Task: estimate the PBEsol+DMFT result for a Si atom occupying a Co lattice site in full-Heusler Co2FeGe (1 out of 16).
Answer: largest local d moment surviving at long times in the paramagnet 2.551 μ_B and largest equal-time local magnetic moment of any d shell 2.741 μ_B

Q: What does DFT (PBEsol) give for CuSnBiSe3 (space group P21/m)?
A: The softest optical mode frequency at q = 0 (negative if unstable) is 15.45 cm^-1.

Task: estimate the HSE06 hybrid DFT result for a Nb atom occupying a vanadium lattice site in VP2O7 (space group P21) (1 out of 4).
Answer: energy of substitution -1.64 eV

Task: estimate the MACE-MPA-0 (machine-learned potential) result for La2Cu5PdNi4 intermetallic (space group Cmmm).
Answer: G_Hill 44.84 GPa, Young's modulus (Voigt–Reuss–Hill average) 118.3 GPa, ω_max(Γ) of the simulation cell 273.0 cm^-1, energy of mixing ΔE_mix (reference states: LaPd3Ni2 and LaCu3Ni2, both in space group P6/mmm) -24.00 meV per atom, Poisson's ratio (Voigt–Reuss–Hill average) 0.320 and polycrystalline longitudinal sound velocity 4.515 km/s

Task: estimate the optB88-vdW result for barium silver zinc antimonide (Ba2AgZn3Sb4) (space group P-4m2) (remark: doubtful: it includes the strain energy of another functional's geometry).
Answer: formation energy per atom -0.51 eV per atom

Task: estimate the DFT (PBEsol) result for a (010) slab of lithium vanadium titanium selenide (LiVTiSe4) (space group Cm) (3.5 Å slab).
Answer: max. atomic spin moment m_s 1.253 μ_B

Task: estimate the r2SCAN meta-GGA result for a (010) slab of Mg2LaPt intermetallic (space group Cmcm) (10.3 Å slab).
Answer: DOS within ~0.2 eV of E_F 0.616 states/eV per atom

Q: What does DFT (PBEsol) give for hexagonal HfB2?
A: The DOS within ~0.2 eV of E_F is 0.104 states/eV per atom.

Task: estimate the DFT (PBEsol) result for CoZnAg4Ba4O4Se4 (space group Cmmm).
Answer: DOS within ~0.4 eV of E_F 0.209 states/eV per atom, spin polarization near the Fermi level -77.41 %, ω_max(Γ) of the simulation cell 440.8 cm^-1 and max. atomic spin moment m_s 2.245 μ_B

Q: What does r2SCAN meta-GGA give for a neutral vacant Pd site (site 3 of 4) in Hf2Pd9Bi intermetallic (space group P4/mmm) (24 atoms per supercell, pure elements as reference)?
A: The formation enthalpy is 2.26 eV.

Task: estimate the HSE06 hybrid DFT result for scandium indium nitride (Sc2InN3) (space group P2/m).
Answer: computed widest DOS gap near the Fermi level E_F 1.917 eV and computed energy gap between occupied and unoccupied states 1.917 eV

Task: estimate the DFT (PBEsol) result for a neutral vacant Rb site (site 3 of 3) in francium rubidium selenide (FrRb3Se2) (space group P-4m2) (24 atoms per supercell, pure elements as reference).
Answer: formation enthalpy 2.56 eV

Q: What does r2SCAN meta-GGA give for the (11-20) surface of TiTaAlN (space group P-6m2) (4.5 Å film)?
A: The DOS within ~0.2 eV of E_F is 0.539 states/eV per atom.

Task: estimate the HSEsol result for vanadium oxide (VO2) (space group P-1).
Answer: magnetic moment per atom 0.33 Bohr magnetons per atom

Q: What does BEEF-vdW give for the (110) surface of Ba8Pt3Pd2 (space group C2/m) (7.6 Å film)?
A: The DOS within ~0.2 eV of E_F is 0.658 states/eV per atom.

Task: estimate the r2SCAN+SOC result for SrPt2ZnIn intermetallic (space group I-4m2).
Answer: DOS within ~0.4 eV of E_F 0.415 states/eV per atom

Q: What does N12 give for an Ir atom occupying a Pt lattice site in a sheet of platinum selenide (PtSe4) (1 out of 4)?
A: The WF is 4.77 eV.

Q: What does r2SCAN+D3(BJ)-ATM give for a Cd atom occupying a Ga lattice site (site 1 of 2) in scandium indium gallium nitride (ScInGaN3) (space group C2/m) (1 out of 4)?
A: The energy of substitution is 2.77 eV.

Task: estimate the r2SCAN meta-GGA result for a neutral S vacancy (site 4 of 6) in PbCd5S6 (space group Pm) (24-atom cell, from the pure elements).
Answer: formation enthalpy 3.08 eV

Q: What does PET-OMAD-S (machine-learned potential) give for a (100) slab of indium aluminum arsenide (InAl2As3) (space group Pmn21) (4.1 Å slab)?
A: The surface energy is 0.60 J m-2.

Q: What does r2SCAN+D3(BJ)-ATM give for a sheet of SbSeCl (space group C2/m) (2 layers)?
A: The E_vac − E_CBM is 4.81 eV.

Q: What does HSE06 hybrid DFT give for calcium oxide (CaO2) (space group Immm)?
A: The a-axis lattice constant is 3.972 Å, the b-axis lattice constant is 4.211 Å, the lattice parameter c is 4.578 Å, the theoretical density is 3.126 g/cm³, the mean nearest-neighbour distance is 1.779 Å and the mean O NN distance is 1.466 Å.
In the lab, CaO2 (I4/mmm) shows a density of 3.23 g/cm³.

Q: What does DFT (PBEsol) give for manganese copper germanide (Mn3Cu4Ge2) (space group P-62m)?
A: The compression modulus is 138 GPa.

Q: What does r2SCAN meta-GGA give for a (001)-cut slab of Ru2Co3 intermetallic (approx. thickness: 13 Å, orientation: {110} (parent cubic basis), substitution: Pd for outermost Ru)?
A: The WF is 4.38 eV.

Q: What does WC give for a neutral vacant Mg site (site 2 of 2) in ordered Mg0.75Cd0.25F2 (space group Cmmm) (24-atom simulation cell)?
A: The net μ_spin per cell is 2 μ_B and the max. atomic spin moment m_s is 0.271 μ_B.

Q: What does HSE06 hybrid DFT give for cesium potassium lithium antimonide (CsK3Li2Sb2) (space group Pm)?
A: The formation energy per atom is -0.53 eV per atom.

Q: What does r2SCAN meta-GGA give for an Al atom occupying a Mg lattice site in MgZr4Cu intermetallic (space group P4/mmm) (1 out of 4)?
A: The a-axis lattice constant is 3.190 Å, the lattice parameter c is 12.31 Å, the mean dopant–neighbour distance over the 12 closest atoms is 3.157 Å and the relative variation of the volume per atom is -2.015 %.

Task: estimate the MS-B86bl result for Fe2RhAu (space group I4/mmm) (remark: doubtful: it includes the strain energy of another functional's geometry).
Answer: formation energy per atom -0.06 eV per atom

Task: estimate the HSEsol result for Br substituting for S in Y6PtTe3S2 (space group C2/m) (1 in 8).
Answer: DOS within ~0.4 eV of E_F 0.324 states/eV per atom

Q: What does optB86b-vdW give for a neutral Ta vacancy in K3Ta2NbO9 (space group Cmmm) (30-atom cell)?
A: The net μ_spin per cell is 4.999 μ_B and the max. atomic spin moment m_s is 0.832 μ_B.

Q: What does PET-OMat-S (machine-learned potential) give for Ba4MgAgSn4 intermetallic (space group Cm)?
A: The polycrystalline shear wave velocity is 1.806 km/s and the Debye temperature derived from elastic moduli is 182.2 K.

Task: estimate the r2SCAN meta-GGA result for a Zn atom occupying a Ga lattice site (site 2 of 3) in indium gallium aluminum phosphide (In2Ga3AlP6) (space group Pm) (1 out of 6).
Answer: a-axis lattice constant 6.886 Å, b-axis lattice constant 3.934 Å, lattice parameter c 9.739 Å, mean dopant–neighbour distance over the 4 closest atoms 2.387 Å and relative variation of the volume per atom -0.264 %